an isolated pair of neutral P and Ba atoms, lowest electronic state found, spin-unrestricted by scalar-relativistic r2SCAN -> net number of unpaired spins at a separation of 0.8 Å 3, net number of unpaired spins at a separation of 0.9 Å 3, net number of unpaired spins at a separation of 1 Å 3, net number of unpaired spins at a separation of 1.1 Å 1, net number of unpaired spins at a separation of 1.2 Å 1, net number of unpaired spins at a separation of 1.3 Å 1
monoclinic ZrO2, N–F defect pair (NO–FO), charge 0, on the O site with 3 Zr at 2.05 to 2.16 Å and the O site with 4 Zr at 2.15 to 2.27 Å, atom: F with 3 Zr at 2.13 to 2.32 Å, 1 N at 2.55 Å and 3 O at 2.55 to 2.74 Å, part of the defect by r²SCAN -> F Bader charge q (ground state) -0.80 e